β-dimagnesium silicide, zirconium replacing magnesium, site fraction 1/32 by GGA-PBEsol (remark: doubtful) -> substitution energy 0.13 eV
BaCs₂S₄Th [P2/m, monoclinic], arsenic replacing sulfur (next to 1 Th), 25% As substitution by r²SCAN -> lattice constant a 8.008 Å, lattice constant b 4.288 Å, lattice constant c 8.648 Å, mean distance from the doped site to its nearest neighbour 3.017 Å, change in volume per atom 3.778 %
ScZn₆Zr₂, (101̄0)-oriented film, ~13 Å slab cut parallel to {11-20} of the hexagonal parent structure, with In occupying the outermost Zn sites by HISS -> work function 4.56 eV
GePd₅ [C2/m, monoclinic], (110) face, 4.4 Å thick film by HISS -> density of states within about 0.2 eV of the Fermi level 0.381 states/eV per atom
BiInZr₆ [Pm3̄, cubic] by r²SCAN -> density of states within about 0.4 eV of the Fermi level 1.179 states/eV per atom
Al₂NP [Pmc2₁, orthorhombic], arsenic replacing nitrogen, site fraction 1/16 by vdW-DF-cx (remark: doubtful: it includes the strain energy of another functional's geometry) -> substitution energy 2.51 eV
Br₃IPdRb₂ [Amm2, orthorhombic] by r²SCAN -> bulk modulus 11 GPa
CrFe₂Rh₃ [Cmmm, orthorhombic], (010) face, 5.6 Å thick film by PET-OMat-S (machine-learned potential) -> surface energy 2.35 J/m2
Al₂GaV₅ [I4/mmm, tetragonal] by r²SCAN -> lattice constant a 3.676 Å, lattice constant c 16.32 Å, density 5.698 g/cm³, mean distance to the nearest neighbour 2.599 Å, shortest distance between two atoms 2.599 Å
Co₂Ir₅RhZr₈ [Cm, monoclinic] by r²SCAN -> mean distance from Rh to its 11 nearest neighbours 2.890 Å, mean distance from Ir to its 11 nearest neighbours 2.874 Å
Cd₂KNaSb₂ [P3̄m1, trigonal] by PET-OMAD-S (machine-learned potential) -> formation energy -0.33 eV/atom
NiPRh [P4/nmm, tetragonal], (100) face, 8.7 Å thick film by BEEF-vdW -> surface energy 1.72 J/m2
CoPtCu4 [P-3m1], (10-10) surface, 9.0 Å film by HSE -> work function 4.61 eV
MoS₃Te₅W₃ [P1, triclinic], neutral vacant tungsten site (site 1 of 3), 24-atom simulation cell, with respect to the elemental phases by rev-vdW-DF2 (remark: doubtful: it includes the strain energy of another functional's geometry) -> formation energy 2.42 eV
CaPb₂Te₃, (010)-oriented film, ca. 10 Å thick, outermost calcium exchanged for strontium by HISS -> electron affinity 3.10 eV
Cu₄La₃O₂P₄ [I4/mmm, tetragonal], neutral vacant phosphorus site (5-fold site), supercell of 26 atoms by r²SCAN -> density of states within about 0.4 eV of the Fermi level 0.227 states/eV per atom
Br₆CaPb₂ [C2/m, monoclinic], 2D sheet, 1L by HSE -> calculated band gap 4.09 eV
C₃N₂Ti₈ [C2/m, monoclinic], neutral vacant titanium site (next to 2 C and 1 N), 26-atom simulation cell, with respect to the elemental phases by PET-MAD-S 1.6 (machine-learned potential) -> formation energy 4.17 eV
Ge₂PbSi [Amm2, orthorhombic] by SCAN -> density of states within about 0.4 eV of the Fermi level 0.096 states/eV per atom
Al₃AsSb₂ [P6₃mc, hexagonal], (101̄0) face, 7.3 Å thick film by DFT-LDA -> surface energy 0.62 J/m2
iridium(IV) fluoride [Fdd2, orthorhombic], (100) face, 14.0 Å thick film by SevenNet-l3i5 (machine-learned potential) -> surface energy 0.48 J/m2
AlGa₂In₅N₈ [P3m1, trigonal], arsenic replacing nitrogen (site 2 of 8), site fraction 1/24 by HSE (remark: doubtful: it includes the strain energy of another functional's geometry) -> substitution energy 1.69 eV
S₂Se₈Sn₄Zr [P3m1, trigonal], neutral vacant tin site (site 3 of 4), 45-atom simulation cell, with respect to the elemental phases by SCAN+rVV10 (remark: doubtful: it includes the strain energy of another functional's geometry) -> formation energy 4.94 eV
MnFeCo3NiPd2 [C2/m] by HSE (remark: doubtful: it includes the strain energy of another functional's geometry) -> formation energy -0.26 eV/atom
As₂In₄NP [Pm, monoclinic], cadmium replacing indium (site 1 of 4), site fraction 1/16 by GGA-PBEsol -> calculated gap between filled and empty levels 0.000 eV
ordered Mg₀.₅Zn₀.₅Se [Pmn2₁, orthorhombic] by r²SCAN -> lattice constant a 4.097 Å, lattice constant b 8.234 Å, lattice constant c 5.803 Å
Cr2GaC MAX phase [P63/mmc], Re substituting for Cr, 1 in 16 by HSE -> density of states within about 0.4 eV of the Fermi level 0.225 states/eV per atom, spin polarisation near the Fermi level 18.40 %, net spin moment of the cell 35.01 μB, largest spin moment on one atom 2.549 μB
Ba3Ti2MnO9 [P-3m1], neutral Ti vacancy, 30-atom cell, from the pure elements by r²SCAN -> formation energy 13.84 eV
Be₃Nb [R3̄m, rhombohedral], tungsten replacing niobium (16-fold site), site fraction 1/12 by HISS (remark: doubtful: the average over energy may be far from the value at the Fermi level itself, and can even change the other way) -> density of states within about 0.4 eV of the Fermi level 0.205 states/eV per atom
GaInSrZn₂ [I4mm, tetragonal], (100) face, 6.6 Å thick film by HSE -> calculated band gap 0.00 eV
S₅Se₅Sn₄Ti, neutral vacant selenium site (site 1 of 5) in a sheet, 30-atom simulation cell, with respect to the elemental phases by r2SCAN+D3(BJ)-ATM -> formation energy 1.58 eV
Ni₁₀S₃SeSi₂ [Amm2, orthorhombic] by r2SCAN+D3(BJ) -> density 6.495 g/cm³, mean distance to the nearest neighbour 2.255 Å, lattice constant a 4.953 Å, lattice constant b 4.953 Å, lattice constant c 17.06 Å, mean distance from Se to its 4 nearest neighbours 2.314 Å